First-principles data

[r2SCAN] orthorhombic Mo2C in Pbcn, Cd interstitial (Cd_i): partial charge on cadmium from Bader analysis = -0.03 e, local magnetic moment on Cd = 0 Bohr magnetons, relaxation volume ΔV_rel = 20.5 Å^3, d_min(Cd-C) = 2.41 Å, d_min(Cd-Mo) = 2.47 Å
[r2SCAN+rVV10] one Cd atom on a free-standing octahedral (1T) PtSe2 monolayer missing one Se atom from the upper face and a nearest Se atom from the lower face, adatom at its binding site: Bader partial charge of cadmium = 0.59 e, Hirshfeld spin population of Cd, N↑ − N↓ = 0.00 Bohr magnetons, spin moment of the whole cell (N↑ − N↓) = 0.0 Bohr magnetons, d_min(Cd–Pt) = 2.60 Å